Calculations on LiAg2NbSe4 (P-42m) with DFT (r2SCAN) yield an average electron effective mass of 1.21 m₀.
With hybrid DFT (HSE06), we obtain for Ga3AlN2P2 (Cm) an average electron effective mass of 0.20 m₀.